rev-vdW-DF2 gives Hf substituting for Ti (site 2 of 2) in Ti3VC3 (Cmcm) (1 in 12) a density of states N(E) averaged over approximately E_F ± 0.4 eV of 0.446 states/eV per atom.
HSE06 predicts that a neutral Ba vacancy in BaMg4Pd (Pmma) (24-atom cell) has a density of states N(E) averaged over approximately E_F ± 0.4 eV of 0.492 states/eV per atom.
HSE06 predicts that Y3InS (No. 63) has a density of states N(E) averaged over approximately E_F ± 0.4 eV of 0.587 states/eV per atom.
HSE06 predicts that a substitutional Cu impurity at the Zn site (Cu_Zn) in YIrZn (No. 157) (on 1 of 9 sublattice sites) has a density of states N(E) averaged over approximately E_F ± 0.4 eV of 0.338 states/eV per atom.
r2SCAN gives a neutral vacancy on the Zn sublattice (V_Zn) in CaZnSi (No. 194) (54-atom supercell) a density of states N(E) averaged over approximately E_F ± 0.4 eV of 0.163 states/eV per atom.
rev-vdW-DF2 predicts that a substitutional As impurity at the Se site (As_Se) (site 1 of 2) in Ta2WSe2Te4 (No. 156) (on 1 of 8 sublattice sites) (remark: doubtful: the cells may differ in a second way, such as a distortion that only some of them made, so their differences needn't come from the stated change) has a density of states N(E) averaged over approximately E_F ± 0.4 eV of 0.598 states/eV per atom.
PBEsol gives a neutral native Zn interstitial (Zn_i) in Zr4ZnN3 (No. 194) (48-atom supercell) a density of states N(E) averaged over approximately E_F ± 0.4 eV of 0.339 states/eV per atom.
PBEsol predicts that a neutral vacancy on the Al sublattice (V_Al) in LaInAl (No. 187) (36-atom supercell) has a density of states N(E) averaged over approximately E_F ± 0.4 eV of 0.601 states/eV per atom.
r2SCAN+SOC gives a substitutional Ba impurity at the Sr site (Ba_Sr) in SrIrRh2Ga4 (No. 166) (on 1 of 4 sublattice sites) a density of states N(E) averaged over approximately E_F ± 0.4 eV of 0.383 states/eV per atom.
MS0 gives Ta substituting for Ti in Ti2Ni3Si4 (P-3m1) (1 in 8) a density of states N(E) averaged over approximately E_F ± 0.4 eV of 0.391 states/eV per atom.
HSEsol predicts that Au9Ag2Sn (P4/mmm) has a density of states N(E) averaged over approximately E_F ± 0.4 eV of 0.277 states/eV per atom.
optB86b-vdW predicts that a substitutional Cu impurity at the Mg site (Cu_Mg) (12-fold site) in anticotunnite Mg2Si (on 1 of 16 sublattice sites) has a density of states N(E) averaged over approximately E_F ± 0.4 eV of 0.252 states/eV per atom.
r2SCAN-L predicts that a neutral Ag vacancy in AgAl7 (P4/mmm) (32-atom cell) (remark: doubtful) has a density of states N(E) averaged over approximately E_F ± 0.4 eV of 0.372 states/eV per atom.
HSE12 gives a neutral native Bi interstitial (Bi_i) in Zr8Bi (No. 139) (27-atom supercell) a density of states N(E) averaged over approximately E_F ± 0.4 eV of 0.688 states/eV per atom.
HSE06 predicts that ordered In0.75Ga0.25Te (No. 65) has a density of states N(E) averaged over approximately E_F ± 0.4 eV of 0.370 states/eV per atom.
PBEsol gives neutral Ir on the Zr site (Ir_Zr) in Zr3IrGa5 (No. 157) (27-atom supercell) a density of states N(E) averaged over approximately E_F ± 0.4 eV of 0.446 states/eV per atom.